Computed values

rocksalt LaAs (Fm$\bar{3}$m) by GGA-PBE (remark: doubtful) -> density of electronic states g(E) within roughly 0.2 eV on either side of the Fermi level 0.099 states/eV per atom
LuIn$_{3}$ intermetallic (Pm$\bar{3}$m) by WC -> density of electronic states g(E) within roughly 0.2 eV on either side of the Fermi level 0.419 states/eV per atom
SnSb (P-6m2) by LDA -> density of electronic states g(E) within roughly 0.2 eV on either side of the Fermi level 0.498 states/eV per atom
InB3N3Sb (Pmm2), at 8 GPa by revPBE+D3(BJ) (remark: doubtful) -> density of electronic states g(E) within roughly 0.2 eV on either side of the Fermi level 0.238 states/eV per atom
SrZnOsO4 (I4mm) by optB86b-vdW -> density of electronic states g(E) within roughly 0.2 eV on either side of the Fermi level 0.438 states/eV per atom
lutetium rhodium cobalt carbide (Lu$_{2}$RhCoC$_{2}$) (Pmmm) by GGA-PBEsol -> density of electronic states g(E) within roughly 0.2 eV on either side of the Fermi level 0.529 states/eV per atom
MgLu$_{2}$In intermetallic (Fm$\bar{3}$m) by vdW-DF-cx -> density of electronic states g(E) within roughly 0.2 eV on either side of the Fermi level 0.680 states/eV per atom, mean Fermi speed 3.622 10⁵ m/s
InScPI (P4mm), at 3 GPa by LDA (VWN) -> density of electronic states g(E) within roughly 0.2 eV on either side of the Fermi level 0.362 states/eV per atom, mean Fermi speed 3.915 10⁵ m/s
TiNiAl$_{2}$ intermetallic (Pmn2$_{1}$) by LDA -> density of electronic states g(E) within roughly 0.2 eV on either side of the Fermi level 0.725 states/eV per atom
La2NiSiO6 (P4/mmm), at 9 GPa by GGA-PBEsol (remark: not the ground state) -> density of electronic states g(E) within roughly 0.2 eV on either side of the Fermi level 0.144 states/eV per atom, spin polarization near E$_{F}$ -57.44 %, largest single-site spin moment (m$_{max}$) 0.406 Bohr magnetons
ordered PbSi$_{0.5}$Ge$_{1.5}$ (P3m1), at the lattice parameters of Sn$_{2}$SiGe$_{3}$ by GGA-PBE -> density of electronic states g(E) within roughly 0.2 eV on either side of the Fermi level 0.142 states/eV per atom
Ti$_{3}$Se$_{2}$Te$_{4}$ (P3m1), +1.5% [11$\bar{2}$0] uniaxial strain by vdW-DF -> density of electronic states g(E) within roughly 0.2 eV on either side of the Fermi level 0.400 states/eV per atom